Crystal	Space group	Case	Method	Remark	EA [eV]	lab value
tetragonal HfO₂(100) surface	-	14.4 Å slab	WC	-	2.01	HfO2 (phase not stated): electron affinity 2.5 eV
Li4PH	I41/a	(001) surface, 12.1 Å film	WC	-	2.05	-
3R-MoS₂	-	atomically thin sheet, layer count 4	DFT-LDA	doubtful	4.31	MoS2 (P63/mmc): electron affinity 4 eV
ScSb₃Se₂Te₄	-	neutral tellurium-on-selenium antisite defect (Te_Se) (3-fold site) in a sheet, supercell of 20 atoms	revPBE	doubtful	3.79	-